compound & symmetry & case & functional & result \\
\hline
In1 Mg1 Pt2 & I4/mmm, tetragonal & (001)-plane biaxial strain: -3% & optB88-vdW & density of states within about 0.2 eV of the Fermi level 0.219 states/eV per atom; mean Fermi velocity 11.28 10⁵ m/s; energy relative to the unstrained cell 18.20 meV/atom; mean in-plane stress, positive in tension -6.376 GPa \\
Cd1 Nb1 Ni6 & P4/mmm, tetragonal & - & HSE06 & density of states within about 0.2 eV of the Fermi level 0.431 states/eV per atom; shear modulus (Hill average) 80.96 GPa; Young's modulus (Hill average) 212.0 GPa; elastic constant C11 257.8 GPa; elastic constant C12 158.5 GPa; elastic constant C13 144.7 GPa \\